First-principles data

## reaction BH3* + F* → BH2* + HF* on Mo(110) precovered with 10.7 F per nm², periodic surface cell of 1.12 square nanometres
r2SCAN+rVV10//rev-vdW-DF2 results
remark: not checked against measurements; the layer rearranges into a higher form than its reference, and a lower one may exist; an adsorbed state may be short-lived; the layer has a lower arrangement that the search missed
reaction energy E_rxn, non-interacting separate adsorbates: 0.88 eV

## rhombohedral Sb2Te3 (R-3m), Ru on Sb's site
DD-RSH-CAM + a hydrogenic model with r2SCAN's band mass results
remark: an unsure finite-size correction; spin-orbit coupling matters here, and is left out; less sure for a partly filled d or f shell; this method missed its lab check
acceptor ionization energy (0/-): 0.00 eV
E_CBM - E(0/-): 0.28 eV

## S substituting for Si at the coincidence interface of tetragonal MoSi2(110) with β-Si3N4(0001), one solute per 0.53 nm² of interface, lattice-matched at 3:1 surface cells with a 29.9° twist, mismatch strain of 3.1% and 2.8% taken up by Si3N4
DFT (r2SCAN) results
remark: not checked against measurements; an idealized interface, with no sites tried inside the Si3N4
ΔE_seg for the lowest-energy segregation site, bulk MoSi2 substitutional reference (negative = attractive): -2.19 eV

## m-ZrO2, Sr-for-Zr substitution (Sr_Zr), charge -2, atom: O with 2 Zr at 1.95 to 2.06 Å and 1 Sr at 2.30 Å, 2.3 Å from the defect
DFT (r2SCAN) results
ground-state q_Bader(O): -1.28 e
Bader charge difference Δq of O (defective minus pristine crystal): 0.02 e

## interstitial H near the interface of SiO2 on Si(001) under 1.5% biaxial compression, 8.3 Å into the Si from interface 1, bonded to 2 Si at charge +1, bonded to 1 Si at charge -1, Fermi level at the VBM of Si, against H2 molecules
DFT (r2SCAN) results
remark: one site in one model; not checked against measurements
defect formation energy in charge state +1: 1.20 eV
defect formation energy in charge state 0: 1.69 eV
defect formation energy in charge state -1: 2.09 eV

## α-cristobalite SiO2(101) with 4.9 NH2 per nm², etch step (*O)3Si(NH2) + HF(g) + NH3(g) → (*O)2SiF(NH2) + *OH + NH3(g) (HF breaking the Si-O back bond, with NH3 as the proton's relay), lateral cell size: 1.63 nm²
RPBE//r2SCAN+rVV10 results
remark: r2SCAN+rVV10 missed its lab check on barriers; the surface is metastable, as it has a lower form
forward barrier from the adsorbed state: 1.36 eV
energy of the transition state with respect to the infinitely separated reactants: 0.80 eV
reverse barrier from an intermediate: -0.01 eV

## rock salt GaN with Zr on 6.25% of the cation sites and compensating vacancies on 2.08% of the cation sites, stress-free, one quasi-random Ga44Zr3N48 cell
DFT (r2SCAN) results
remark: the same calculation in r2SCAN+rVV10 missed its lab check
energy difference from the wurtzite phase, E − E_wurtzite: 772.8 meV per formula unit

## gas-phase dissociation ZrMeF → ZrF + CH3
B2GP-PLYP-D3(BJ)//ωB97X-D3(BJ) results
remark: not checked against measurements; a ground state's spin is unsure; spin-contaminated
bond dissociation energy (BDE) at 0 K: 2.92 eV

## a-InGaZnO4 model prepared by cooling at 270 K/ps, In atom (bonded to 6 O; 2.49 Å from the defect) at interstitial H (charge +1; as a hydroxyl; nearest metals In at 2.5 Å, Zn at 2.5 Å, Zn at 2.7 Å, Zn at 2.7 Å and In at 2.7 Å)
HSE06 on r2SCAN geometries results
remark: such values missed their lab check, which had only other elements; a learned potential made the glass
¹¹⁵In quadrupolar coupling constant C_Q: -106 MHz

## non-crystalline In-Zn oxide of metal composition In:Zn = 1:3, Zn atom (bonded to 4 O; 3.74 Å from the defect) at interstitial H (charge +1; as a hydroxyl; nearest metals Zn at 2.3 Å, Zn at 2.4 Å, Zn at 2.5 Å, Zn at 2.6 Å and Zn at 2.7 Å)
LAK on r2SCAN geometries results
remark: such values missed their lab check; a learned potential made the glass
⁶⁷Zn quadrupole coupling constant (C_Q): 16.1 MHz

## splitting of chemisorbed SiHCl into adsorbed SiCl and a hydrogen adatom on Si-terminated MoSi2(112) with the tetragonal structure
r2SCAN+rVV10//rev-vdW-DF2 results
remark: not checked against measurements; the surface itself rearranges
reaction energy E_rxn, non-interacting separate adsorbates: -0.18 eV

## HfBr4 on the TiN(111) surface with a full monolayer of O substituting for the next N layer, 1.08 intact molecules per nm²
r2SCAN+rVV10 results
remark: an idealized termination
sum of the net atomic Bader charges over the adsorbate: 0.04 e
change in work function on adsorption (ΔΦ): 0.02 eV

## free-standing defect-free H-phase WSe2 monolayer with one Au adatom, at 6% biaxial tensile strain
r2SCAN+rVV10 results
remark: this method missed its lab check
−ΔE_ads at the most stable site, relative to the free atom: 1.00 eV
transition-state energy for penetration relative to the free atom: 0.18 eV
energy of the Au atom at its global minimum site, bulk Au as reference: 2.82 eV
energy change on moving one Au atom from the bulk to the transition state for crossing the sheet: 3.99 eV

## an antiparallel bilayer of PtS2 in AbC AcB stacking, sites lettered from the bottom, anions in capitals, in an applied vertical field D/ε0, positive upward, atoms held fixed, steps are vacuum above minus below, without the applied field's own drop
HSE06 on r2SCAN+rVV10 geometries results
remark: not checked against measurements
potential step under an external out-of-plane electric field of -2 V/nm: -1694.3 mV
potential step under an external out-of-plane electric field of 0 V/nm: 91.8 mV
potential step under an external out-of-plane electric field of 2 V/nm: 1877.9 mV

## NiSi2 (Fm-3m), mode I cleavage on (110), CaF2 prototype, layer spacing at the cut 1.90 Å, each side ending in a mixed Ni/Si plane
DFT (r2SCAN) results
unrelaxed separation energy at an opening displacement of 0.15 Å: 0.122 J m⁻²
unrelaxed separation energy at an opening displacement of 0.3 Å: 0.412 J m⁻²
unrelaxed separation energy at an opening displacement of 0.45 Å: 0.764 J m⁻²
unrelaxed separation energy at an opening displacement of 0.6 Å: 1.114 J m⁻²
unrelaxed separation energy at an opening displacement of 0.8 Å: 1.515 J m⁻²
unrelaxed separation energy at an opening displacement of 1.05 Å: 1.893 J m⁻²

## zinc blende InP, vacant P site (Va_P), lowest-energy configuration for each charge state
DFT (r2SCAN) results
E(+/-) - E_VBM: 0.77 eV
pressure coefficient of ε(+1/-1) − EV: -52 meV/GPa
linear pressure coefficient of E_CBM − ε(+1/-1): 137 meV/GPa

## CCHCHCHC* → CHCHCHC* + C* on N/Ru(0001) (N precoverage = 3.9 nm⁻²), periodic surface cell of 1.02 square nanometres
r2SCAN+rVV10//rev-vdW-DF2 results
remark: not checked against measurements; the layer rearranges into a higher form than its reference, and a lower one may exist; the search may have missed a lower arrangement of the layer
reaction energy E_rxn, non-interacting separate adsorbates: 1.05 eV

## polar orthorhombic (Pca21) Hf0.5Zr0.5O2 with Ti on 6.25% of the cation sites, (001) film at -3% biaxial strain, one quasi-random Hf15Zr15Ti2O64 cell, lowest unconstrained path found for polarization reversal in 32 formula units
r2SCAN+rVV10 results
remark: not checked against measurements; the path passes a structure below both polar states
polarisation switching barrier: 26.6 meV per formula unit

## wurtzite ZnO with Mg on 33.3% of the cation sites, (0001) film at 0% biaxial strain, one quasi-random Zn32Mg16O48 cell, uniform polarization reversal through the layered hexagonal structure
DFT (r2SCAN) results
spontaneous polarisation along c, taken as half the switched charge: 82.2 μC/cm2

## TeH(CF3)⁻(g) → Te(CF3)(g) + H⁻(g)
ωB97M-V//ωB97X-D3(BJ) results
remark: not checked against measurements
dissociation energy D_0: 2.60 eV

## InAs (F-43m) with Si replacing 1.56% of the As atoms (2.8×10²⁰ cm⁻³), ordered doping with neutral centers, lattice parameters constrained to undoped r2SCAN+rVV10 values, excluding spin-orbit coupling
TASK on r2SCAN geometries results
remark: the same calculation in HSE06 missed its lab check
absorption-edge blueshift of the pristine host in the rigid-band approximation (RBA) at equivalent hole doping: 0.245 eV
rigid-band optical mass of the undoped host at the same hole density: 0.451 m0
rigid-band unscreened plasma energy of the pristine host at equal hole density: 0.922 eV

## otherwise H-covered Si(110), reaction SiH3Cl(g) → SiH2Cl* + H* (dissociative adsorption) at two top atoms that surface each other across a trough (bare Si and bare Si), 1.25 nm² cell
transition-state theory on HSE06-D3(BJ)//r2SCAN+rVV10 results
remark: r2SCAN+rVV10 missed its lab check on barriers
lg(k/s⁻¹), adsorbed state → TS, at 800 °C: 11.4
lg(k/s⁻¹), adsorbed state → TS, at 1000 °C: 11.5

## B-substituted wurtzite AlN (4.17% cation-site substitution), (0001) thin film, in-plane biaxial strain -1%, one Al46B2N48 quasirandom supercell, homogeneous ferroelectric switching along the path through the planar h-BN-like configuration
DFT (r2SCAN) results
remark: the same calculation in r2SCAN+rVV10 missed its lab check; real films switch at far lower fields
forward intrinsic coercive field (maximum-slope estimate from the switching path): 41.9 MV/cm
backward-switching intrinsic Ec, from the steepest gradient of the energy–polarization path: 41.9 MV/cm

## gaseous In2I6 in the saturated vapor over solid In2I6, molecular solid, space group: P21/c, formula units per primitive cell: 2, packing: hypothetical, from the Ga analog
r2SCAN-D4//rev-vdW-DF2 results
remark: the same calculation in rev-vdW-DF2 missed its lab check on differences between like compounds; melting and decomposition are ignored; the real compound may be bridged, and far less volatile
yi at T_sat(1 Torr): 0.99

## atomic Co adsorbed on Al/Co-terminated CoAl(110)
rev-vdW-DF2 results
remark: the program warned about an electronic state
shortest bond from adsorbate Co to surface Co: 2.21 Å
minimum adsorbate–surface Co–Al distance: 2.57 Å

## single Cu interstitial in low-density amorphous SiO2, charge state 0, averaged over cells
HSE06 on r2SCAN geometries results
remark: not checked against measurements; the glass is a bond-switching model
ΔE‡ for 10 Å migration from the lowest-energy site: 0.31 eV

## gas-phase dissociative ionization e⁻ + ZrCpBr2 → ZrBr2⁺ + Cp + 2 e⁻
ωB97M-V//ωB97X-D3(BJ) results
remark: not checked against measurements
thermodynamic energy threshold E_thr at 0 K: 11.96 eV

## the aqueous oxidation of the Si-H bond of Si(BH3⁻)(SiH3)(OH)-H (a cluster model of silicon with boron) by H2O2, 3 further explicit waters, etchant at 1 mol/L, one-step oxidation
LC-ωPBE-D3(BJ)/SMD//B3LYP-D4 results
remark: this method missed its lab check; B3LYP-D4 and ωB97M-V disagree, so the saddle may be misplaced
Gibbs energy of activation at 25 °C taken as the largest increase from the reactants or any preceding minimum: 165.4 kJ/mol
log₁₀(k_TST/s⁻¹) per bond (25 °C, [etchant] = 1 M): -16.2

## amorphous indium gallium zinc oxide with an atomic ratio of In:Ga:Zn = 1:1:2, O atom (bonded to 1 Ga and 2 Zn; 2.78 Å from the defect) at an O vacancy holding two H (charge +2; as one H on metal and a hydroxyl; the missing O was bonded to 2 In and 2 Zn; nearest metals Zn at 1.8 Å, In at 2.1 Å, In at 2.4 Å, Zn at 3.0 Å and Ga at 3.4 Å)
DFT (r2SCAN) results
remark: not checked against measurements; a learned potential made the glass; without the cell's charged background, about 0.2 eV higher per unit of positive charge; with the core hole its sign may differ
O 1s binding energy shift in the initial-state approximation, relative to the O mean in the pristine film: -0.32 eV
O 1s binding energy shift in the initial-state approximation, relative to the same atom without the defect: 0.26 eV

## c-BAs, Zr-for-B substitution (Zr_B), defect charge +1, Zr relaxes away from the ideal site
r2SCAN + T-matrix results
remark: not checked against measurements
resonance frequency for phonon scattering: 3.2 THz

## amorphous indium gallium zinc oxide with an atomic ratio of In:Ga:Zn = 2:2:1, O atom (bonded to 1 In and 2 Ga; 3.12 Å from the defect) at interstitial H (charge +1; as a hydroxyl; nearest metals Ga at 2.4 Å, In at 2.6 Å, In at 2.7 Å, In at 3.0 Å and Ga at 3.3 Å)
HSE06 on r2SCAN geometries results
remark: such values missed their lab check; a learned potential made the glass; includes a lasting rearrangement of the glass
¹⁷O quadrupole coupling constant (C_Q): 5.64 MHz

## the gas-phase dissociation SeO2F⁺ (rearranged) → SeOF⁺ + O
ωB97M-V//ωB97X-D3(BJ) results
remark: not checked against measurements
dissociation energy D_0: 1.59 eV